- Co3Zn2O8 (space group P63mc): DFT-r2SCAN cell length a 5.646 angstrom, length of lattice vector c 9.232 angstrom, ρ 5.676 g/cm3, average nearest-neighbor distance 1.872 angstrom, shortest Co nearest-neighbour distance 1.817 angstrom, longest Co–neighbour distance in the first coordination sphere 1.927 angstrom
- ordered Sn0.2Si0.8C (space group R3m), +3% (0001) biaxial strain: DFT-PBEsol cell length a 3.269 angstrom, length of lattice vector c 38.94 angstrom, ρ 4.026 g/cm3, average nearest-neighbor distance 1.913 angstrom, shortest Si nearest-neighbour distance 1.860 angstrom, longest Si–neighbour distance in the first coordination sphere 1.981 angstrom
- ordered Mg0.4Zn0.6O (space group R3m), +1.6% (0001) biaxial strain: DFT-PBEsol cell length a 3.278 angstrom, length of lattice vector c 38.87 angstrom, ρ 4.472 g/cm3, average nearest-neighbor distance 1.979 angstrom, shortest O nearest-neighbour distance 1.976 angstrom, longest O–neighbour distance in the first coordination sphere 1.993 angstrom
- NbSn2S3Se3 (space group P3m1), -3% (0001) biaxial strain: PBE+D3(BJ) cell length a 3.514 angstrom, length of lattice vector c 18.01 angstrom, ρ 5.720 g/cm3, average nearest-neighbor distance 2.577 angstrom, shortest Sn nearest-neighbour distance 2.543 angstrom, longest Sn–neighbour distance in the first coordination sphere 2.641 angstrom
- ScInO3 (space group R3c): DFT-PBEsol cell length a 5.400 angstrom, length of lattice vector c 14.41 angstrom, ρ 5.689 g/cm3, average nearest-neighbor distance 2.072 angstrom, shortest Sc nearest-neighbour distance 2.059 angstrom, longest Sc–neighbour distance in the first coordination sphere 2.187 angstrom
- V2PBr (space group Amm2), under an applied pressure of 5 GPa: DFT-PBE cell length a 6.581 angstrom, unit-cell parameter b 3.241 angstrom, length of lattice vector c 5.851 angstrom, ρ 5.662 g/cm3, average nearest-neighbor distance 2.384 angstrom, shortest P nearest-neighbour distance 2.294 angstrom
- Be5Hf (space group P6/mmm): DFT-PBE cell length a 4.530 angstrom, length of lattice vector c 3.441 angstrom, ρ 6.070 g/cm3, average nearest-neighbor distance 2.237 angstrom, shortest Hf nearest-neighbour distance 2.616 angstrom, longest Hf–neighbour distance in the first coordination sphere 2.844 angstrom [experimental value: a = 4.519, c = 3.465 Å (D2d), density 6.006 g/cm³ (X-ray density)]
- ordered In0.5Al0.5P (space group P-4m2), +1.6% [001] uniaxial strain: DFT-PBEsol cell length a 3.986 angstrom, length of lattice vector c 5.755 angstrom, ρ 3.699 g/cm3, average nearest-neighbor distance 2.424 angstrom, shortest Al nearest-neighbour distance 2.388 angstrom, longest Al–neighbour distance in the first coordination sphere 2.388 angstrom